DFT results

Q: What does RPBE give for B substituting for Si at the (101) twin boundary in MnP-type NiSi (0.99 solute atoms per nm²) (remark: not checked against measurements; a lower structure may exist)?
A: The segregation energy from the same sort of site in bulk NiSi (negative if bound) (most stable site) is -0.17 eV.